DFT results

| Formula | Symmetry | Case | Functional | Result |
|---|---|---|---|---|
| Bi2ZnO4 | Ccce | - | r2SCAN+D4 | calculated density 8.22 g/cm³ |
| Ti2BC | C2/m | - | DFT (r2SCAN) | calculated density 4.58 g/cm³; energy above the convex hull of competing phases 30 meV per atom; atomization energy per atom 6.73 eV per atom; N(EF) 0.28 per eV per atom |
| AuPS | Pnma, orthorhombic | - | DFT (r2SCAN) | calculated density 6.66 g/cm³; energy above the convex hull of competing phases -8 meV per atom; atomization energy per atom 3.45 eV per atom |
| Ta₂MoC₃ | P6₃/mmc, hexagonal | - | DFT (r2SCAN) | calculated density 12.64 g/cm³; energy above the convex hull of competing phases 68 meV per atom; atomization energy per atom 7.84 eV per atom; N(EF) 0.27 per eV per atom |
| GaAsO₃ | P6₃22, hexagonal | - | DFT (r2SCAN) | calculated density 4.62 g/cm³; energy above the convex hull of competing phases 25 meV per atom; atomization energy per atom 4.50 eV per atom |
| KCoP2O7 | P21/c | - | r2SCAN+U | calculated density 3.15 g/cm³; energy above the convex hull of competing phases -17 meV per atom |
| Cu₆PtO₈ | P1̄, triclinic | - | r2SCAN+U | calculated density 7.26 g/cm³; energy above the convex hull of competing phases 35 meV per atom |
| Bi₁₂Te₁₇ | C2/m, monoclinic | no spin | r2SCAN+rVV10 | calculated density 6.26 g/cm³; atomization energy per atom 2.71 eV per atom; N(EF) 0.094 per eV per atom |
| Hf₃C₂Bi₂ | R3̄m, rhombohedral | - | DFT (r2SCAN) | calculated density 11.75 g/cm³; atomization energy per atom 6.34 eV per atom; N(EF) 0.232 per eV per atom |
| Ti2Sn2WMoO14 | P-1 | - | r2SCAN+rVV10 | calculated density 6.09 g/cm³; energy above the convex hull of competing phases 41 meV per atom; atomization energy per atom 6.00 eV per atom |
| Sr₅CuO₃(O₂)₃ | P2/c, monoclinic | - | r2SCAN+U+rVV10 | calculated density 4.92 g/cm³; energy above the convex hull of competing phases 29 meV per atom |
| Mg₂Cu₃Ga | R3̄m, rhombohedral | - | DFT (r2SCAN) | calculated density 5.88 g/cm³; energy above the convex hull of competing phases 5 meV per atom; atomization energy per atom 3.22 eV per atom; N(EF) 0.25 per eV per atom |
| BaTaO3 | Pm-3m | - | r2SCAN+rVV10 | calculated density 8.95 g/cm³; energy above the convex hull of competing phases 30 meV per atom; atomization energy per atom 7.04 eV per atom; N(EF) 0.23 per eV per atom |
| PtZn₃ | Pm3̄n, cubic | - | DFT (r2SCAN) | calculated density 11.30 g/cm³; energy above the convex hull of competing phases 11 meV per atom; atomization energy per atom 2.95 eV per atom; N(EF) 0.20 per eV per atom |
| CoAl₂Te₄ | P3̄m1, trigonal | - | r2SCAN+rVV10 | calculated density 5.26 g/cm³; energy above the convex hull of competing phases 75 meV per atom; atomization energy per atom 3.56 eV per atom; N(EF) 0.17 per eV per atom |
| Fe₃As₂ | C2/m, monoclinic | - | DFT (r2SCAN) | calculated density 7.65 g/cm³; atomization energy per atom 3.97 eV per atom; N(EF) 0.442 per eV per atom |